Computed values

* GaAl₂NP₂ (space group No. 156), (0001) plane strained biaxially by -0.5%: PBEsol wavenumber of the lowest-lying optical phonon at the Brillouin zone centre (negative if imaginary) 79.30 cm^-1
* HfCoNiSi₂ (space group No. 119): PET-OMat-S (machine-learned potential) wavenumber of the lowest-lying optical phonon at the Brillouin zone centre (negative if imaginary) 135.4 cm^-1
* AlB₃As₄ (space group No. 160), under 20 GPa pressure: r2SCAN wavenumber of the lowest-lying optical phonon at the Brillouin zone centre (negative if imaginary) 57.07 cm^-1
* cinnabar-type HgSe (space group No. 154), under biaxial strain of +3% in the (11-20) plane, other dimensions fixed: LDA wavenumber of the lowest-lying optical phonon at the Brillouin zone centre (negative if imaginary) 20.76 cm^-1
* V₈Rh (space group No. 139), under uniaxial strain of +2.4% in the [001] direction, other dimensions fixed: PET-OMat-S (machine-learned potential) wavenumber of the lowest-lying optical phonon at the Brillouin zone centre (negative if imaginary) 137.0 cm^-1
* ScGe2 (space group Cmcm), +1.2% uniaxial strain along [001]: r2SCAN wavenumber of the lowest-lying optical phonon at the Brillouin zone centre (negative if imaginary) 84.71 cm^-1
* Ti2Nb2CN3 (space group P4mm): PET-OMAD-S (machine-learned potential) wavenumber of the lowest-lying optical phonon at the Brillouin zone centre (negative if imaginary) 143.2 cm^-1
* ordered Ga₀.₅Al₀.₅P₀.₇₅Sb₀.₂₅ (space group No. 160), +2.25% shear deformation between [0001] and [1-100]: MACE-MPA-0 (machine-learned potential) wavenumber of the lowest-lying optical phonon at the Brillouin zone centre (negative if imaginary) 50.31 cm^-1
* WC-type TaC (space group P-6m2), +1.12% shear strain between [11-20] and [1-100]: r2SCAN wavenumber of the lowest-lying optical phonon at the Brillouin zone centre (negative if imaginary) 484.3 cm^-1
* V2Fe (space group P-3m1), at 2.5 GPa: HSEsol wavenumber of the lowest-lying optical phonon at the Brillouin zone centre (negative if imaginary) 271.6 cm^-1
* wurtzite-stannite Cu₂CdSiSe₄, [010] axis strained uniaxially by +3%: PBEsol wavenumber of the lowest-lying optical phonon at the Brillouin zone centre (negative if imaginary) 39.55 cm^-1
* NaBi₂TaO₆ (space group No. 146), (10-10) plane strained biaxially by -1.5%: r2SCAN wavenumber of the lowest-lying optical phonon at the Brillouin zone centre (negative if imaginary) 75.35 cm^-1, average high-frequency dielectric constant 5.113, zero-frequency electronic refractive index (directional average) 2.261
* InBiO4 (space group Cmmm), +1.5% biaxial strain in the (001) plane, other dimensions held: SevenNet-l3i5 (machine-learned potential) wavenumber of the lowest-lying optical phonon at the Brillouin zone centre (negative if imaginary) 99.89 cm^-1
* SrNiAuZn (space group No. 160): BLYP wavenumber of the lowest-lying optical phonon at the Brillouin zone centre (negative if imaginary) 81.18 cm^-1
* SnS₂ (space group No. 227), [001] axis strained uniaxially by -2.4%: r2SCAN wavenumber of the lowest-lying optical phonon at the Brillouin zone centre (negative if imaginary) 61.76 cm^-1
* Pd₃FeZn₂ (space group No. 123), cell parameters taken from Pd₃FeCu₂: r2SCAN wavenumber of the lowest-lying optical phonon at the Brillouin zone centre (negative if imaginary) 103.7 cm^-1